First-principles data

Nickel replacing hafnium in m-HfO2 (N↑ − N↓ equivalent to 1 μB at q = -1 and 2 μB at q = -2) was studied in HISS (remark: the spin is unsure; such barriers missed their lab check, and real ones can be far lower), where its classical capture barrier from the configuration-coordinate curves (electron capture at charge -1) equals 2.16 eV.